First-principles data

PBEsol gives the neutral V(W) defect in Si2W [#71] (under -0.5% of biaxial strain in the (100) plane, 27-atom cell) a DOS within ~0.4 eV of E_F of 0.164 states/eV per atom.
PBEsol predicts that the neutral V(Mo) defect (next to 4 Ag, 4 Ir, 1 Mo and 3 W) in Ag3Ir3Mo2W4 [#6] (24-atom cell) has a DOS within ~0.4 eV of E_F of 0.663 states/eV per atom.
PBEsol gives the Mo(Fe) defect in bcc Fe [#229] (1 in 32) (remark: doubtful) a DOS within ~0.4 eV of E_F of 0.876 states/eV per atom, a spin polarisation near the Fermi level of 28.92 %, a net μ_spin per cell of 65.5 Bohr magnetons and a maximum local spin moment of 2.326 Bohr magnetons.
Experiment gives Fe0.6Ni0.4 (alloy, Fm-3m) an ordered moment of 2.44 μB (polycrystal, for Fe, 298 K, disordered, neutron scattering). LDA predicts that Fe3Ni2 [#12] has a DOS within ~0.4 eV of E_F of 1.099 states/eV per atom, a spin polarisation near the Fermi level of -46.98 % and a maximum local spin moment of 2.604 Bohr magnetons.
LDA predicts that a neutral Sc vacancy in ScRuP [P-62m] (27-atom cell) has a DOS within ~0.4 eV of E_F of 0.365 states/eV per atom.
LDA predicts that ordered CdS0.5Se0.5 [#166] has a DOS within ~0.4 eV of E_F of 0.143 states/eV per atom.
PBE+D3(BJ) predicts that a neutral Cu vacancy in a sheet of CuBr2 (36-atom cell) (remark: doubtful: the cells may be in different spin or electronic states, so their differences needn't come from the stated change) has a DOS within ~0.4 eV of E_F of 0.781 states/eV per atom.
PBE gives a neutral Si vacancy (site 1 of 2) in TaTi3Si4 [Pmmm] (32-atom cell) a DOS within ~0.4 eV of E_F of 0.682 states/eV per atom.